DFT results

Crystal; System; Functional; Remark; net per-cycle Mo growth at 300 °C [atoms/nm²]
thermal ALD of Mo on Mo(110) from Mo(C6H6)(CO)3, then (CH3)3CNH2; doses: 10 Pa for 2 s then 100 Pa for 10 s, with 5 s purges; a mean-field microkinetic model on rev-vdW-DF2 (worse than guessing on published processes); "this model missed its lab check; the model has no sink for the precursor's carbon, so any that stays limits growth; no growth of Mo, with solid MoC favoured; that may be false, as this functional puts deposition too far uphill"; 0.033